We ran r2SCAN meta-GGA on B35 CoSn (remark: without LO-TO splitting) and found that its top zone-centre optical mode is 266 1/cm.
We ran r²SCAN+rVV10 on Ag₂In₂Te₃S [C2, monoclinic] (remark: without LO-TO splitting) and found that its top zone-centre optical mode is 292 1/cm.
We ran r2SCAN meta-GGA on AgSeF₆ [P312, trigonal] (remark: has imaginary modes; without LO-TO splitting) and found that its top zone-centre optical mode is 452 1/cm.
We ran r²SCAN+U on FeScTeO6 [P42nm] (remark: without LO-TO splitting) and found that its top zone-centre optical mode is 782 1/cm.